Calculated properties

Within HSE06-D3(BJ)//r2SCAN+rVV10, the etch step (*O)SiF3 + HF(g) + NH3(g) → *OH + NH3(g) + SiF4(g) (HF breaking the last Si-O back bond, with NH3 as the proton's relay; once the site has reacted with 1 HF) on α-quartz SiO2(0001) with 9.7 F per nm² (1.44 nm² cell) (remark: not checked against measurements) is found to have a co-adsorption energy of both molecules before reaction (negative if bound) of -0.79 eV, a reaction energy (from the separated reactants to the separated products) of -0.09 eV, a reaction energy (from the separated reactants to the adsorbed products, before desorption) of -1.22 eV and a desorption energy of both gaseous products of 1.13 eV.

The etch step (*N)2(*NH)SiCl + HF(g) + H2O(g) → (*N)2(*NH)SiF + HCl(g) + H2O(g) (HF replacing Cl, with H2O as the proton's relay) on β-Si3N4(0001) slab capped with 6.0 NH2/nm² and 6.0 NH/nm² (1.50 nm² cell) was studied in HSE06-D3(BJ)//r2SCAN+rVV10 with a CCSD(T) cluster correction (remark: not checked against measurements), where its co-adsorption energy of both molecules before reaction (negative if bound) equals -1.32 eV.